First-principles data

Compound & System & Method & Remark & Length of the new Br-Al bond in the product [Å] \\
\hline
amorphous Al2O3 with 7.2 F per nm² & ligand transfer F* + SiBr4 → Br* + SiFBr3, which hands Br to a top Al atom (originally bonded to 2 O and 2 F), 1.11 nm² cell & r2SCAN+rVV10 & one patch of a glass that a learned potential made; the surface is metastable, as it has a lower form & 2.24 \\